formula & space group & case & functional & E_rel (reference: Pc ordering, 38% unlike pairs) [meV atom⁻¹] \\
\hline
ordered Ta₀.₅Nb₀.₅P & C2, monoclinic & Imm2 ordering & PET-OMat-S (machine-learned potential) & 0.693 \\